First-principles data

compound  symmetry  system  method  result
Ta3MgH5  Cm, #8  compare: mixture  DFT-PBE  V_atom (PBE) 9.59 Å³ per atom; ΔEf (PBE) -0.170 eV/atom
Ti2O3F2  Cmmm, #65  compare: mixture  DFT-PBE  V_atom (PBE) 13.05 Å³ per atom; ΔEf (PBE) -3.170 eV/atom
PbNaF3  R3c, #161  compare: mixture  DFT-PBE  V_atom (PBE) 17.26 Å³ per atom; ΔEf (PBE) -2.493 eV/atom
MnBaON  P4/nmm, #129  compare: mixture  DFT-PBE  V_atom (PBE) 15.07 Å³ per atom; ΔEf (PBE) -1.352 eV/atom; largest atom-resolved magnetic moment from GGA-PBE 2.98 Bohr magnetons